Task: estimate the r2SCAN meta-GGA result for O3-NaRhO2 (R-3m).
Answer: formation energy -1.4 eV/atom

Q: What does PET-OMat-S (machine-learned potential) give for HfSiC2 (R3m)?
A: The formation energy is 0.0 eV/atom.